PET-OMat-S (machine-learned potential) gives a (0001)-oriented rhombohedral Ni₃S₂ surface (d_slab = 7.0 Å) a specific surface energy of 1.14 J/m^2.

PBE+D3(BJ) gives a 2D sheet of MoSeTe (space group P2₁/m) (2L) an average nearest-neighbor distance ⟨dNN⟩ of 2.615 Å, an out-of-plane distance between the outermost atoms of 10.70 Å and an average layer-to-layer distance of 6.757 Å.

PET-OMat-S+D3(BJ) (machine-learned potential) gives a sheet of AgGaBr4 (space group C2/m) (2 layers) a cleaving energy of 0.23 J/m^2.

GGA-PBE gives a (101̄0)-oriented Sn₃SeTe₂ surface (space group P3̄m1) (d_slab = 15.1 Å) (remark: doubtful: it includes the strain energy of another functional's geometry) a specific surface energy of 0.25 J/m^2.

r²SCAN predicts that a (100)-oriented SrAgSF surface (space group P4/nmm) (d_slab = 8.1 Å) has an IP of 3.95 eV.

GGA-PBE gives HfZrSiGeO₈ (space group P2) a volume of 12.2 Å3/atom.

PBEsol+D3(BJ) predicts that a substitutional phosphorus impurity at the selenium site (site 2 of 3) in SnSSe (space group P3m1) (site fraction 1/12) (remark: doubtful: it includes the strain energy of another functional's geometry) has a substitutional energy of 1.76 eV.

PET-OMAD-S (machine-learned potential) predicts that a substitutional zirconium impurity at the scandium site in ScTaMo₄ (space group F4̄3m) (site fraction 1/4) has a substitutional energy of -0.18 eV.